First-principles data

According to PBEsol+DMFT, the (110) surface of RhZnSn (F-43m) (4.3 Å film) has a largest local d moment surviving at long times in the paramagnet of 0.037 Bohr magnetons, a largest instantaneous d-shell moment m_inst of 1.056 Bohr magnetons and a quasiparticle mass enhancement factor m*/mb of 1.061.
At the HISS level, ScHfZn2(110) (Fm-3m) (9.3 Å thick) shows a calculated E_gap of 0.00 eV.